* a-InGaZnO4 at a low density of 5.53 g/cm³, In atom (neighbours O at 2.05, 2.07, 2.18, 2.19 and 2.32 Å; nearest metal Ga at 3.22 Å; 7.83 Å from the defect) at an O vacancy (charge +1; the missing O was bonded to 1 Ga and 2 Zn; nearest metals Ga at 1.8 Å, Zn at 1.9 Å, Zn at 2.2 Å, Zn at 3.2 Å and Zn at 3.5 Å): HSE06 on r2SCAN geometries (remark: not checked against measurements; a learned potential made the glass; this method's Ga and In couplings were 30 to 70% too small in two measured radicals; the isotropic part lacks core polarization; this form is never the stable one in HSE06) isotropic ¹¹⁵In hyperfine coupling 156 MHz, principal ¹¹⁵In hyperfine value (smallest in size) 153 MHz, principal ¹¹⁵In hyperfine value (middle in size) 153 MHz, principal ¹¹⁵In hyperfine value (largest in size) 162 MHz